Task: estimate the r2SCAN+rVV10 result for Y2RhIrTe2 (space group I-42d).
Answer: mean atomic volume 22.8 Å^3/atom

Q: What does vdW-DF3-opt2 give for CsMgInS3 (space group Cmcm)?
A: The crystallographic density D_x is 3.78 g cm⁻³.